At the ωB97M-V//r2SCAN+rVV10 with a CCSD(T) cluster correction level, the reaction O-H* + Ge2H6 → O-GeH3* + GeH4 on amorphous Si2N2O (1.7 NH2/nm², 3.4 OH/nm², 3.4 NH/nm²) (cell footprint 1.18 nm²) (remark: not checked against measurements; its edge-sharing tetrahedra may be unusually reactive; one patch of a glass that a learned potential made; the slab has a lower form) shows a reaction energy to the adsorbed products, relative to the separated reactants of -0.40 eV, a ΔE, separated reactants → separated products of -0.08 eV and a gaseous product desorption energy of 0.32 eV.

At the RPBE//rev-vdW-DF2 level, the reaction Ru(chd)* + O* → Ru* + cyclo[CH(O)CH2CH2CHCHCH]* on Ru(10-15) (chd: 1,3-cyclohexadiene) (remark: this method puts whole depositions too far uphill) shows a surface reaction energy ΔE, each adsorbate in its own cell of 1.53 eV.

At the ωB97M-V//r2SCAN+rVV10 level, the reaction O-Ru(C5H5)* + HCOOH → O-Ru(O2CH)* + CpH (co-reactant's ligand exchange; following O-H* + RuCp2 → O-Ru(C5H5)* + CpH; the grafted Ru is bonded to one O and one OH of the surface) on hydroxylated α-cristobalite SiO2(101) with 4.9 single silanols per nm² (cell cross-section 1.63 nm² parallel to the surface) (remark: not checked against measurements; other bonds change too) shows an energy of reaction between isolated reactants and isolated products of 1.64 eV.

According to r2SCAN+rVV10, the reaction HfCl4 → HfCl3* + Cl* on clean C54-TiSi2(001) (cell footprint 1.57 nm²) (remark: not checked against measurements; other bonds change too; the product is barely a minimum; the slab has a lower form) has a reaction energy to the adsorbed products, relative to the separated reactants of -3.41 eV.

At the r2SCAN+rVV10 level, the reaction OH* + MeSO3H → O3SMe* + H2O (MeSO3H = methanesulfonic acid) on a-HfO2 with an OH site density of 6.7 sites/nm² (cell footprint 1.19 nm²) (remark: not checked against measurements; one patch of a glass that a learned potential made; other bonds change too) shows a ΔE, separated reactants → separated products of -0.12 eV and a gaseous product desorption energy of 2.03 eV.

At the rev-vdW-DF2 level, the reaction TiCp(NH)Cl3* → TiCp(NH)Cl2* + Cl* on N/Ti-terminated TiN(100) (remark: this method puts whole depositions too far uphill) shows a surface reaction energy ΔE, each adsorbate in its own cell of 0.14 eV.

According to RPBE//rev-vdW-DF2, Mo(N(CH3)2)2* → Mo(N(CH3)2)* + N(CH3)2* on the Mo(321) surface (remark: this method puts whole depositions too far uphill) has a surface reaction energy ΔE, each adsorbate in its own cell of -0.80 eV.

At the RPBE//rev-vdW-DF2 level, the reaction ZrI4* + SiH3* → ZrI3* + SiH3I* on Si-terminated ZrSi2(021) (axes c < a < b) (remark: this method puts whole depositions too far uphill) shows a surface reaction energy ΔE, each adsorbate in its own cell of 0.89 eV.

According to RPBE//rev-vdW-DF2, NH3* + I* → NH2* + HI* on CoAl(110) (Al/Co termination) (remark: not checked against measurements) has a surface reaction energy ΔE, each adsorbate in its own cell of 1.90 eV.

According to optB88-vdW//rev-vdW-DF2, SiCl2N(CH3)2* → N(CH3)2* + SiCl2* on Si-terminated tetragonal MoSi2(112) (remark: not checked against measurements) has a surface reaction energy ΔE, each adsorbate in its own cell of 0.20 eV.

According to RPBE//rev-vdW-DF2, the surface reaction IrF6* + Si* ⟶ IrF5* + SiF* on the Ir(211) slab (remark: this method puts whole depositions too far uphill) has a surface reaction energy ΔE, each adsorbate in its own cell of -2.37 eV.

According to rev-vdW-DF2//r2SCAN+rVV10, the reaction Mo(CO)6 → Mo(CO)5* + CO* at a full inhibitor layer of trichloro(propyl)silane (bound by Si(nPr)Cl3 → SiC3H7* + 3 Cl*; 1.3 per nm²), less one molecule per cell, on clean W(110) (cell footprint 1.48 nm²) (remark: not checked against measurements) has a reaction energy to the adsorbed products, relative to the separated reactants of -5.30 eV.

According to RPBE//rev-vdW-DF2, Al(C2H5)3Cl* → Al(C2H5)3* + Cl* on Al/Ir-terminated IrAl(110) (remark: this method puts whole depositions too far uphill; a bond is so stretched that an adsorbate may be little more than its pieces) has a surface reaction energy ΔE, each adsorbate in its own cell of -0.48 eV.

At the rev-vdW-DF2 level, the transfer of one chlorine atom from adsorbed Mo(NH3)Cl3 to the Mo/N-terminated β-Mo2N(001) surface to leave adsorbed Mo(NH3)Cl2 (remark: this method puts whole depositions too far uphill) shows a surface reaction energy ΔE, each adsorbate in its own cell of -0.24 eV.

According to rev-vdW-DF2, the reaction CH3CHNCH3* → CH3CNCH3* + H* on Si-terminated IrSi(011) (axes b < a < c) (remark: not checked against measurements) has a surface reaction energy ΔE, each adsorbate in its own cell of -0.36 eV.

At the optB88-vdW//rev-vdW-DF2 level, SiF2I2* → SiF2I* + I* on Ni/Si-terminated NiSi(111) (remark: not checked against measurements) shows a surface reaction energy ΔE, each adsorbate in its own cell of -1.61 eV.